Computed values

Within GFN1-xTB (tight binding), a neutral missing C atom (site 2 of 3) in trigonal SnSi4C3Ge2 (space group P3m1, #156) (cell size N_atoms = 30) is found to have an average DOS within approximately ±0.4 eV of the Fermi level of 0.157 states/eV per atom.
Within LAK, orthorhombic ZnCuMg2O4 (space group Pmmm, #47) is found to have an average DOS within approximately ±0.4 eV of the Fermi level of 0.319 states/eV per atom.
PdCoNi (space group P3m1) was studied in optB88-vdW, where its average DOS within approximately ±0.4 eV of the Fermi level equals 1.227 states/eV per atom, its spin polarisation of the electronic states near the Fermi level equals -64.73 % and its maximum local spin moment equals 1.774 μ_B.
Within SevenNet-0 (machine-learned potential), Zr4CN3 (space group C2/m) (remark: without LO-TO splitting) is found to have a highest phonon wavenumber at q = 0 (without LO–TO splitting) of 549 1/cm.
The (001) surface of orthorhombic NbTa2C3 (space group Immm, #71) (14.3 Å slab) was studied in PBE, where its average DOS within approximately ±0.2 eV of the Fermi level equals 0.417 states/eV per atom.
monoclinic Sn2HfS5Se (space group Cm, #8) was studied in PET-OMAD-S+D3(BJ) (machine-learned potential), where its lowest zone-center optical phonon frequency (negative if imaginary) equals 40.32 1/cm.
In experiments on PdSi (Pnma), the formation enthalpy is -54 kJ/mol. Within LDA, MnP-type PdSi (space group Pnma, #62) is found to have a ΔH_f of -0.60 eV per atom.
Within r2SCAN, the (110) surface of tetragonal TiTaC2 (space group P4/mmm, #123) (4.4 Å slab) is found to have a work function of 3.34 eV.
Within AM05, tetragonal Y2PS (space group P4/mmm, #123) is found to have a calculated band-gap energy of 0.00 eV.
A neutral Ta-on-Nb antisite in monoclinic Nb2Ta3C5 (space group C2/m, #12) (cell size N_atoms = 30) was studied in revTPSS, where its average DOS within approximately ±0.4 eV of the Fermi level equals 0.324 states/eV per atom.
Within rVV10, a P-on-Se substitution in hexagonal GaInSSe (space group P-6m2, #187) (1-in-8 replacement) is found to have a lattice parameter a of 3.899 angstrom, a unit-cell edge length c of 16.05 angstrom, an average distance from the impurity site to the 3 nearest atoms of 2.369 angstrom and a change in cell volume per atom of -1.078 %.
The (010) surface of GeSi5 (space group Imm2) (11.6 Å film, hydrogen-capped) was studied in r2SCAN (remark: doubtful: it includes the strain energy of another functional's geometry), where its γ (relative to bulk and molecular H2) equals 0.150 J m⁻².
Within PBEsol, the (100) surface of orthorhombic TiZrN (space group Pmn2_1, #31) (6.4 Å slab) (remark: doubtful: it includes the strain energy of another functional's geometry) is found to have a γ_surf of 2.60 J m⁻².
Within PBEsol, the (110) surface of NaCl-type TlBr (13.9 Å slab) is found to have a VBM depth below vacuum of 5.29 eV.
Measurements on TlI (Cmcm) find an electron affinity of 3 eV (p-type). A nanosheet of yellow TlI (2 layers thick) was studied in LDA, where its electron affinity equals 3.05 eV.
A nanosheet of rhombohedral CrBr3 (space group R-3, #148) (1L nanosheet) was studied in HSEsol, where its net spin moment equals 0.75 μB per atom.